{"formula": "SiCl4* → SiCl3* + Cl* on Si-terminated NiSi2(111) with 8.7 Cl nm⁻² preadsorbed", "case": "surface cell area 1.15 nm²", "xc": "rev-vdW-DF2", "remark": "the barrier may be too high, as the path starts above the reactants' lowest state; the surface itself rearranges; the layer rearranges into a higher form than its reference, and a lower one may exist; the barrier may be too low, as DFT didn't follow the whole path", "Si–Cl distance in the transition state, breaking bond [Å]": 2.93, "rigid-slab imaginary frequency at the first-order saddle point, given as a positive number [cm⁻¹]": 46, "Q_ads^TS (Bader, net) [e]": -0.59, "ΔE_ZPE‡ for the forward reaction [eV]": -0.04}